First-principles data

At the r²SCAN+D3(BJ) level, a 2D form of PtHfS4 (space group P2/m, #10) (2 layers thick) (remark: doubtful: the cells may differ in a second way, such as a distortion that only some of them made, so their differences needn't come from the stated change) shows a computed smallest valence-to-conduction band gap at the same k-point of 1.487 eV.
According to MACE-MPA-0 (machine-learned potential), the CuAl2(110) surface (space group Immm, #71) (thickness t = 6.8 Å) has a γ_surf of 0.6 J m-2.
At the DFT-LDA level, the AlInSb2(11-20) surface (space group R3m, #160) (thickness t = 11.1 Å) shows an EA of 4.4 eV.
According to DFT-LDA, Pt4SSe4Te3 (space group Pm, #6) (remark: doubtful: it includes the strain energy of another functional's geometry) has a heat of formation of -0.1 eV atom⁻¹.
At the PW91 level, the AlGa2As3(010) surface (space group Imm2, #44) (thickness t = 12.2 Å) (remark: doubtful: it includes the strain energy of another functional's geometry) shows a γ_surf of 0.6 J m-2.
According to r2SCAN meta-GGA, the (100) surface of Zr2Ga (space group I4/mcm) (6.6 Å film) (remark: doubtful: it includes the strain energy of another functional's geometry) has a γ_surf of 2.2 J m-2.
According to DFT (PBEsol), the TiHfSi4(110) surface (space group F222, #22) (thickness t = 4.2 Å) has a near-Fermi-level density of states (DOS, window half-width ≈ 0.2 eV) of 0.470 states/eV per atom.
According to DFT (PBEsol), Sc3Al2N5 (space group C2/m) has an atomic volume of 10 Å^3/atom.
According to r2SCAN meta-GGA, a neutral magnesium antisite on the zinc site (site 2 of 2) in Zn2CdMg3Se6 (space group P3m1, #156) (36-atom host supercell) has an average displacement of first-nearest-neighbor atoms away from the defect site of 0.084 Å and a largest displacement magnitude among host-lattice atoms of 0.089 Å.
According to WC, NiPtCo (space group I4mm, #107) has a near-Fermi-level density of states (DOS, window half-width ≈ 0.4 eV) of 1.154 states/eV per atom, a near-EF spin polarization of -59.51 % and a maximum local spin moment of 1.803 μB.
At the DFT (PBEsol) level, HfSiC2 (space group P3m1, #156) (remark: doubtful) shows an ε∞ (isotropic average) of 14.24.
At the DFT-LDA level, the (001) surface of C49 TiSi2 (space group Cmcm) (8.9 Å film) shows a near-Fermi-level density of states (DOS, window half-width ≈ 0.2 eV) of 0.363 states/eV per atom.
According to DFT (PBE), a sheet of HfNCl has a valence band maximum below the vacuum level of 6.7 eV.
At the DFT (PBE) level, the Mo5Nb(100) surface (space group P2/m, #10) (thickness t = 11.0 Å) shows a mean distance to the closest neighbouring atom of 2.618 Å, a vertical distance between the film's topmost and bottommost nuclei of 9.595 Å and a minimum nearest-neighbour distance of 2.453 Å.
At the r2SCAN meta-GGA level, the GeSi5(010) surface (space group Imm2, #44) (17.4 Å thick hydrogen-passivated film) shows a valence band maximum below the vacuum level of 4.7 eV.
At the DFT (PBE) level, SnHgNb6 (space group Pm-3, #200) shows a lattice parameter a of 5.307 Å, a D_calc of 9.741 g/cm3, a mean distance to the closest neighbouring atom of 2.720 Å and a mean Nb–neighbor distance (14 nearest neighbors) of 3.084 Å.
According to DFT (PBEsol), the α-cristobalite GeO2(001) surface (thickness t = 9.0 Å) has an EA of 5.9 eV.
According to RPBE, CoMo2S4 (space group C2/m, #12) has a near-Fermi-level density of states (DOS, window half-width ≈ 0.2 eV) of 0.519 states/eV per atom.
At the r2SCAN meta-GGA level, Mo8Ta2Ge3Si3 (space group C2, #5) shows a D_calc of 9.938 g/cm3, a mean distance to the closest neighbouring atom of 2.533 Å, a lattice parameter a of 10.97 Å, a b of 9.765 Å, a unit-cell parameter c of 5.022 Å and a lattice angle β of the conventional cell of 117.2 °.
According to DFT (PBE), a sheet of In6Te3SeS2 has an enthalpy of mixing from the two-dimensional end members In3Se2S and In3Te2S of the same structure type of -1.561 meV atom⁻¹.
According to SevenNet-0 (machine-learned potential), neutral lithium in an interstitial position in GeC7 (space group P-43m, #215) (32-atom supercell, Ge-rich conditions) has an energy of formation of 4.5 eV.
According to SevenNet-0 (machine-learned potential), Ni2GeSi (space group Pmc21, #26) has a lowest ω_opt(Γ) (< 0 if imaginary) of 89.59 cm^-1.
According to DFT (PBE), a slab cut parallel to the (001) plane of TaInO4 (~8 Å thick, outermost O replaced by Te) has a computed smallest valence-to-conduction band gap at the same k-point of 0.695 eV.
At the DFT-LDA level, the LaNaS2(110) surface (space group I41/amd, #141) (thickness t = 8.1 Å) shows a computed smallest valence-to-conduction band gap at the same k-point of 2.421 eV.